Compound; Symmetry; System; Method; Result
Sr2CuInO3S; P4/nmm; electrons; HSE06 with spin–orbit coupling; "maximum PF/τ at room temperature 2.1 ×10¹⁰ W/(m K² s); maximum PF/τ at 600 K 5.6 ×10¹⁰ W/(m K² s); maximum PF/τ at 900 K 9.3 ×10¹⁰ W/(m K² s)"
Rb3PbCl5; Pnma; -; r2SCAN+rVV10; "largest phonon frequency in the Brillouin zone 225 1/cm; zone-center wavenumber ν_LO of the highest longitudinal mode 225 1/cm; mean vibrational frequency 105 1/cm; Debye temperature from the mean lattice vibrational frequency 202 K; largest phonon band gap 0 1/cm; E_ZPE 19.6 meV atom⁻¹"
Ca4Mg3H14; P-62m; -; DFT-r2SCAN; largest ω_LO among the polar modes 1540 1/cm
1T-HfTe2; P-3m1; Te 3d core level, reference: NiTe2, in space group 164; DFT-r2SCAN; "XPS binding energy referenced to E_F 572.27 eV; core-level binding energy shift -0.35 eV; initial-state CLS -1.04 eV; relaxation contribution to the binding energy shift 0.69 eV"
Mn3Co8Si5; Pm-3m; -; DFT-r2SCAN; "dν/dP of the highest-wavenumber mode 2.8 cm-1/GPa; Grüneisen constant of the highest-frequency vibration 1.65; minimum mode Grüneisen parameter for frequencies at or above 50 cm-1 1.09; B 237 GPa"
K2TeO3; P-3; -; DFT-r2SCAN; "single-axis rms displacement u_rms (K, 0 K) 0.063 Å; single-axis rms displacement u_rms (Te, 0 K) 0.041 Å; single-axis rms displacement u_rms (O, 0 K) 0.076 Å"
ZnSeO3 (zinc selenite); Pnma; negative charge carriers (e⁻); HSE06 with spin–orbit coupling; "S (600 K, doping 1e+18 cm⁻³) -688 uV/K; S (600 K, doping 1e+19 cm⁻³) -490 uV/K; S (600 K, doping 1e+20 cm⁻³) -296 uV/K; S (600 K, doping 1e+21 cm⁻³) -126 uV/K"
SrFeRuO6; P312; -; r2SCAN+U and HSE06; "position of the strongest infrared absorption band 459 1/cm; band strength A of the most intense IR absorption 8205 km/mol; infrared intensity sum 11359 km/mol; largest ω_LO among the polar modes 689 1/cm"